Simulation summary

Calculations on MoO2(101) (P4_2/mnm) on a ZrCl2(0001) (R3m) substrate with r²SCAN+rVV10 yield a shortest distance across of 2.99 Å and an interface dipole of 0.34 eV.